First-principles data

At the PBEsol on HSE06 geometries level, Se on the O site in indium gallium zinc oxide (InGaZnO4) in P2/m (Ga and Zn ordered in rows, charge +1, spin 1/2, on the O site with 2 Ga and 2 Zn at a mean 2.03 Å, about Cs symmetry, nucleus: O with 1 Zn at 1.94 Å and 3 In at 2.17 to 2.18 Å, 2.96 Å from the atom with the most spin) (remark: this charge is never the stable one) shows an isotropic part of the ¹⁷O hyperfine tensor of -16.5 MHz, a ¹⁷O anisotropic hfi parameter (A∥ − a)/2 of -12.3 MHz, a C_Q(¹⁷O) of -1.20 MHz and an atomic spin population (Voronoi partitioning) of 0.079 electrons.

At the r2SCAN with semicore states level, an O atom (bonded to 2 In and 2 Ga at 1.87 to 2.54 Å) in amorphous In-Ga oxide (In:Ga = 1:1) (defect-free, quenched sample 1) (remark: such values missed their lab check; a learned potential made the glass) shows a C_Q(¹⁷O) of 3.82 MHz.

At the PBEsol level, the band of the Mo-N stretch of N bonded to Mo and Si (mixed with the twist of NH2 bonded to two Si; Si-N stretch of N bonded to Mo and Si; one mode per cell) at the reacting site before the step N-MoF5* + NH3 → N-MoF4(NH2)* + HF (earlier: MoF6 binds at N-H and loses F as HF; one surface proton had also moved) on β-Si3N4(0001) with 6.0 NH2 and 6.0 NH per nm² (1.5 nm² cell) shows an average interatomic distance in the bonds that stretch of 1.784 angstrom.

According to HSE06-D3//r2SCAN+rVV10, S adatom on clean m-ZrO2(-111) (surface coverage 0.75 /nm²) (remark: not checked against measurements) has an adsorption energy E_ads (negative = exothermic) of -2.87 eV.